Q: What does PBEsol give for Si: the Si(001) surface with 2 Sn and 1 H added, structure ffece4?
A: The energy from the start is -0.19 eV.